Task: estimate the DFT-HSE06 result for In6Al3GaP10 [Pm] (-1.5% biaxial strain in the (100) plane).
Answer: a-axis lattice constant 7.077 angstrom, unit-cell parameter b 3.987 angstrom, lattice constant c 16.49 angstrom, ρ<sub>calc</sub> 4.144 g cm⁻³, average nearest-neighbor distance 2.417 angstrom and shortest center-to-vertex distance in the Ga coordination polyhedron 2.340 angstrom

Task: estimate the vdW-DF3-opt1 result for InSnO3 [P-31m].
Answer: hole eff. mass (directional harmonic avg.) 0.792 m_0

Task: estimate the EAM (force field) result for Cu<sub>3</sub>AgPt<sub>2</sub> [P4/mmm].
Answer: average volume per atom 13 Å³/atom

Q: What does DFT-PBEsol give for CoHf<sub>6</sub>Te<sub>2</sub> [P-62m] (remark: without LO-TO splitting)?
A: The highest-frequency Γ mode without LO–TO splitting is 215 cm^-1.